Calculated properties

Calculations on a near-interfacial C_i defect in the SiO$_2$-on-4H-SiC(11$\bar{2}$0) structure (0.9 Å into the amorphous SiO2 from interface 1, bonded to 1 C + 1 O at charge +2, bonded to 1 O at charge -2) with DFT-HSE06 (remark: one site in one model; one charge is only metastable; includes a wider rearrangement of the stack; the defect moves or rebonds away from this site; this method missed its lab check) yield a +1/0 trap level above the valence band edge of 4H-SiC of -0.08 eV, an E$_{CBM}$ − ε(+1/0) in 4H-SiC of 3.22 eV, a (+1/0) charge transition level above the VBM of amorphous SiO$_2$ of 2.30 eV and a trap level (+1/0) below E$_C$ of a-SiO$_2$ of 5.17 eV.